Calculations on Cr3FrS5 (C2/m) with r2SCAN yield an effective density of valence states at 300 K of 1.2e+20 per cm³, a distance to the next valence band of its spin of 0.04 eV and a distance to the valence top of the other spin of 0.25 eV.
Calculations on C10H10N2O (P-1) with r2SCAN+rVV10 yield a hole mass (at 7° from [111]) of 2.3 m_e and a hole mass (at 16° from a) of 36 m_e.